With r2SCAN+rVV10, we obtain for the reaction SiH4(g) + H* → SiH3* + H2(g) (exchange with a surface group; the molecule's Si atom gives one of its own H atoms to the leaving group, and takes the surface's) at a surface Si atom on 4H-SiC(0001) covered with H (surface supercell of 0.98 nm²) a Si-Si bond length of the newly formed bond in the product of 2.52 angstrom and a d_Si-H (new bond, final state) of 1.52 angstrom.
Calculations on the reaction Si-H* + SiCl4 → Si-SiCl3* + HCl on Si(100)-(2×1), with one H on each dimer atom (1.18 nm² cell) with r2SCAN+rVV10 (remark: other bonds change too) yield a length of the new Si-Si bond in the product of 2.32 Å.
Calculations on the reaction Si-H* + Si2H6 → Si-SiH2(SiH3)* + H2 on Si₀.₅Ge₀.₅(100)-(2×1) with the dangling bond of each dimer atom saturated by one H (supercell area of 1.22 nm²) with r2SCAN+rVV10 (remark: one random arrangement of the alloy; other bonds change too) yield a length of the new Si-Si bond in the product of 2.35 Å.
With r2SCAN+rVV10, we obtain for the reaction Si2H6(g) → SiH3* + SiH3* (dissociative adsorption) at the two atoms of one dimer (bare Si and bare Si) on H-terminated Si₀.₂₅Ge₀.₇₅(001)-(2×1) apart from the reaction site, pseudomorphically strained to Si (−3.0%) (surface supercell of 2.36 nm²) (remark: one random arrangement of the alloy) a minimum length of the two newly formed Si-Si bonds in the product state of 2.33 angstrom and a Si–Si interatomic distance in the product geometry, longer of the two new bonds of 2.35 angstrom.
Calculations on the reaction SiH3CH3(g) → SiH2CH3* + H* (dissociative adsorption) at the two atoms of one dimer (bare Si and bare Si) on clean Si(001)-(2×1) surface with a nearby Sb atom in the nearest equivalent top site without a bond to the reaction site (surface supercell of 2.36 nm²) with r2SCAN+rVV10 yield a Si-Si bond length of the newly formed bond in the product of 2.34 angstrom and a d_H-Si (new bond, final state) of 1.49 angstrom.
With r2SCAN+rVV10, we obtain for the reaction SiH4(g) → SiH3* + H* (dissociative adsorption) at the two atoms of one dimer (bare Si and bare Si) on clean Si(001)-(2×1) surface with a nearby Ga atom in the nearest equivalent top site without a bond to the reaction site (surface supercell of 2.36 nm²) a Si-Si bond length of the newly formed bond in the product of 2.34 angstrom and a d_H-Si (new bond, final state) of 1.49 angstrom.